Computed values

NbVHfN₃ in No. 44, at 16 gigapascals | DFT-PBEsol | electronic DOS in a window of about ±0.2 eV centered on the Fermi energy: 0.472 states/eV per atom
zinc selenide (ZnSe) | WC | theoretical band gap E_g: 0.98 eV [observed: band gap 2.7 eV (bulk)]
FeCr2Te4 in Fd-3m | DFT-PBEsol | theoretical band gap E_g: 0.00 eV
Ni₆PtCoSi₈ in No. 6, at 5 gigapascals | optB86b-vdW | electronic DOS in a window of about ±0.4 eV centered on the Fermi energy: 0.268 states/eV per atom
NbSSe in No. 156, biaxially strained by +2.4% in the (0001) plane | PBE+D3(BJ) | energy difference ΔE with respect to the unstrained lattice: 13.88 meV/atom | half-trace of the in-plane stress tensor (compression negative): 4.915 GPa
CrTa₂C₃ in No. 71, biaxially strained by -2% in the (001) plane | DFT-PBEsol | electronic DOS in a window of about ±0.2 eV centered on the Fermi energy: 0.421 states/eV per atom | spin polarization near the Fermi level: 23.16 % | largest atomic spin magnetic moment: 1.930 μ_B | energy difference ΔE with respect to the unstrained lattice: 17.23 meV/atom | half-trace of the in-plane stress tensor (compression negative): -13.54 GPa
PbGa₂CaO₆ in No. 148, at 3 gigapascals | MACE-MPA-0+D3(BJ) (machine-learned potential) | atomic volume: 13.3 A^3/atom
Ge₂As₂STe₄ in No. 8 | DFT-r2SCAN | atomic volume: 28.0 A^3/atom
Mg2SnGeO6 in R3 | AM05 | formation energy from the elements: -2.04 eV atom⁻¹
SnGe2SiO8 in Pmmm | PBE0@PBE | theoretical minimum direct band gap: 3.901 eV
ZnHgSeTe in No. 160 | Stillinger-Weber (force field) | polycrystalline shear modulus in the Voigt-Reuss-Hill approximation: 20.69 GPa | Hill Young's modulus E_H: 54.98 GPa | stiffness matrix element C11: 79.52 GPa | stiffness matrix element C12: 38.66 GPa | stiffness matrix element C13: 38.25 GPa | stiffness matrix element C33: 91.97 GPa
PtCuAl3 in P3m1 | DFT-PBE | formation energy from the elements: -0.60 eV atom⁻¹